Computed values

* amorphous mixed oxide of indium, gallium and zinc in the atomic proportions 1:2:1, O atom (bonded to 1 In, 1 Ga and 2 Zn; 3.14 Å from the defect) at interstitial H (charge -1; as H on metal; nearest metals Zn at 1.7 Å, Ga at 1.9 Å, Zn at 2.6 Å, Ga at 2.9 Å and In at 3.0 Å): r2SCAN (remark: not checked against measurements; a learned potential made the glass; usually not the lowest form at this charge; includes a lasting rearrangement of the glass; without the cell's charged background, about 0.2 eV higher per unit of positive charge; with the core hole its sign may differ) initial-state O 1s binding-energy shift (relative to its element's mean in the defect-free film) -0.69 eV, initial-state O 1s binding-energy shift (relative to the same atom without the defect) 0.18 eV
* a-InZnO (In:Zn = 5:1), O atom (bonded to 1 In and 3 Zn; 3.64 Å from the defect) at interstitial H (charge +1; as a hydroxyl; nearest metals Zn at 2.6 Å, In at 2.7 Å, Zn at 2.8 Å, In at 2.9 Å and In at 3.2 Å): r2SCAN (remark: not checked against measurements; a learned potential made the glass; without the cell's charged background, about 0.2 eV higher per unit of positive charge; with the core hole its sign may differ) initial-state O 1s binding-energy shift (relative to its element's mean in the defect-free film) -0.10 eV, initial-state O 1s binding-energy shift (relative to the same atom without the defect) 0.17 eV
* amorphous-phase InGaZnO$_{4}$, O atom (bonded to 2 Ga and 2 Zn; 2.73 Å from the defect) at interstitial H (charge +1; as a hydroxyl; nearest metals Zn at 2.3 Å, In at 2.5 Å, Zn at 2.6 Å, Ga at 2.6 Å and Zn at 2.8 Å): r2SCAN (remark: not checked against measurements; a learned potential made the glass; without the cell's charged background, about 0.2 eV higher per unit of positive charge; with the core hole its sign may differ) initial-state O 1s binding-energy shift (relative to its element's mean in the defect-free film) 0.21 eV, initial-state O 1s binding-energy shift (relative to the same atom without the defect) -0.04 eV
* amorphous mixed oxide of indium, gallium and zinc in the atomic proportions 5:1:6, O atom (bonded to 3 In and 1 Zn; 2.90 Å from the defect) at interstitial H (charge +1; as a hydroxyl; nearest metals In at 2.5 Å, In at 2.7 Å, In at 2.7 Å, Zn at 2.8 Å and Zn at 3.0 Å): r2SCAN (remark: not checked against measurements; a learned potential made the glass; without the cell's charged background, about 0.2 eV higher per unit of positive charge; with the core hole its sign may differ) initial-state O 1s binding-energy shift (relative to its element's mean in the defect-free film) 0.18 eV, initial-state O 1s binding-energy shift (relative to the same atom without the defect) 0.31 eV
* amorphous mixed oxide of indium, gallium and zinc in the atomic proportions 1:3:2, O atom (bonded to 3 Ga; 2.95 Å from the defect) at an O vacancy (charge 0; the missing O was bonded to 1 Ga and 3 Zn; nearest metals Zn at 1.4 Å, Ga at 1.6 Å, Zn at 2.0 Å, Zn at 2.0 Å and Ga at 3.1 Å): r2SCAN (remark: not checked against measurements; a learned potential made the glass; with the core hole its sign may differ) initial-state O 1s binding-energy shift (relative to its element's mean in the defect-free film) 0.47 eV, initial-state O 1s binding-energy shift (relative to the same atom without the defect) -0.07 eV
* amorphous mixed oxide of indium, gallium and zinc in the atomic proportions 4:2:3, O atom (bonded to 3 In and 1 Zn; 3.04 Å from the defect) at an O vacancy holding one H (charge -1; as H on metal; the missing O was bonded to 2 In and 1 Ga; nearest metals Ga at 1.7 Å, In at 2.1 Å, Zn at 2.7 Å, In at 3.4 Å and Zn at 3.5 Å): r2SCAN (remark: not checked against measurements; a learned potential made the glass; it may ionize in a larger cell; metals trap two of the electrons, and in HSE06 such forms are almost never as stable as charge +1; includes a lasting rearrangement of the glass; without the cell's charged background, about 0.2 eV higher per unit of positive charge; with the core hole its sign may differ) initial-state O 1s binding-energy shift (relative to its element's mean in the defect-free film) -0.25 eV, initial-state O 1s binding-energy shift (relative to the same atom without the defect) 0.05 eV
* amorphous mixed oxide of indium, gallium and zinc in the atomic proportions 10:1:1, O atom (bonded to 2 In, 1 Ga and 1 Zn; 2.78 Å from the defect) at an O vacancy holding two H (charge +2; as one H on metal and a hydroxyl; the missing O was bonded to 3 In and 1 Zn; nearest metals In at 1.9 Å, In at 2.3 Å, Zn at 2.6 Å, In at 2.8 Å and In at 3.4 Å): r2SCAN (remark: not checked against measurements; a learned potential made the glass; without the cell's charged background, about 0.2 eV higher per unit of positive charge; with the core hole its sign may differ) initial-state O 1s binding-energy shift (relative to its element's mean in the defect-free film) -0.45 eV, initial-state O 1s binding-energy shift (relative to the same atom without the defect) 0.03 eV
* amorphous Ga2O3, O atom (bonded to 3 Ga; 3.54 Å from the defect) (the higher in shift of 2 such) at interstitial H (charge +1; as a hydroxyl; nearest metals Ga at 2.4 Å, Ga at 2.5 Å, Ga at 2.8 Å, Ga at 3.3 Å and Ga at 3.3 Å): r2SCAN (remark: not checked against measurements; a learned potential made the glass; includes a lasting rearrangement of the glass; without the cell's charged background, about 0.2 eV higher per unit of positive charge; with the core hole its sign may differ) initial-state O 1s binding-energy shift (relative to its element's mean in the defect-free film) -0.26 eV, initial-state O 1s binding-energy shift (relative to the same atom without the defect) 0.58 eV